Simulation summary

crystal, case, theory, remark, estimated outward kinetic energy of the ejected Mo atom after a recoil of 8.041 eV [eV], estimated outward kinetic energy of the ejected Mo atom after a recoil of 10.6 eV [eV]
bare Mo(110), "recoil ejection of Mo from the surface, kick along the outward normal to the Mo atom, which has 10 Mo-Mo bonds to the surface and is outermost, 0.84 nm² cell at 0 K", r2SCAN molecular dynamics, not checked against measurements, 0.37, 2.96